Computed values

amorphous InGaZnO4 quenched at 270 K/ps, In atom (bonded to 5 O; to 6 O without the defect; 3.60 Å from the defect) at interstitial H (charge +1; as a hydroxyl; nearest metals Ga at 2.4 Å, Zn at 2.5 Å, Ga at 3.2 Å, Ga at 3.3 Å and In at 3.4 Å) by DFT (r2SCAN) (remark: not checked against measurements; a learned potential made the glass; without the cell's charged background, about 0.2 eV higher per unit of positive charge; with the core hole its sign may differ) => initial-state In 1s binding-energy shift (relative to its element's mean in the defect-free film) 0.81 eV, initial-state In 1s binding-energy shift (relative to the same atom without the defect) 0.31 eV
amorphous oxide with a metal composition of In:Ga:Zn = 10:1:1, In atom (bonded to 6 O; 2.73 Å from the defect) at interstitial H (charge +1; as a hydroxyl; nearest metals In at 2.5 Å, In at 2.6 Å, In at 2.6 Å, In at 2.7 Å and In at 3.2 Å) by DFT (r2SCAN) (remark: not checked against measurements; a learned potential made the glass; without the cell's charged background, about 0.2 eV higher per unit of positive charge; with the core hole its sign may differ) => initial-state In 1s binding-energy shift (relative to its element's mean in the defect-free film) -0.19 eV, initial-state In 1s binding-energy shift (relative to the same atom without the defect) 0.25 eV
amorphous indium-zinc oxide (5:1 In:Zn), In atom (bonded to 5 O; to 6 O without the defect; 3.34 Å from the defect) at interstitial H (charge -1; as a hydroxyl; nearest metals In at 2.7 Å, In at 2.7 Å, In at 2.9 Å, In at 3.3 Å and In at 3.3 Å) by DFT (r2SCAN) (remark: not checked against measurements; a learned potential made the glass; metals trap two of the electrons, and in HSE06 such forms are almost never as stable as charge +1; includes a lasting rearrangement of the glass; without the cell's charged background, about 0.2 eV higher per unit of positive charge; with the core hole its sign may differ) => initial-state In 1s binding-energy shift (relative to its element's mean in the defect-free film) -0.51 eV, initial-state In 1s binding-energy shift (relative to the same atom without the defect) -0.11 eV
amorphous In-Ga-Zn oxide (In:Ga:Zn = 3:1:2), In atom (bonded to 6 O; 2.98 Å from the defect) at interstitial H (charge -1; as a hydroxyl; nearest metals Ga at 2.3 Å, In at 2.6 Å, In at 2.8 Å, In at 2.8 Å and Ga at 3.0 Å) by DFT (r2SCAN) (remark: not checked against measurements; a learned potential made the glass; it may ionize in a larger cell; metals trap two of the electrons, and in HSE06 such forms are almost never as stable as charge +1; without the cell's charged background, about 0.2 eV higher per unit of positive charge; with the core hole its sign may differ) => initial-state In 1s binding-energy shift (relative to its element's mean in the defect-free film) 0.02 eV, initial-state In 1s binding-energy shift (relative to the same atom without the defect) 0.01 eV